DFT results

At the SCAN0 level, C10H6Tl2F4N4 (C2/m) shows a computed band gap E_g of 3.80 eV. At the r2SCAN level, Ca2CPNIBr (Pm) shows a computed band gap E_g of 2.98 eV. According to HSE06+D3(BJ), HfSe2 (Pa-3) has a computed band gap E_g of 0.55 eV. When HfSe2 (P-3m1) is measured, the band gap is 1.1 eV. At the vdW-DF2 level, MoGe2 (P6222) shows a computed band gap E_g of 0.00 eV. As measured, MoGe2 (phase not stated) has a band gap of 0 eV (metallic, no gap).